r²SCAN run on La6Al11TaO28 (C2) finished: gap's change for 1% of stretch in the plane = -45 meV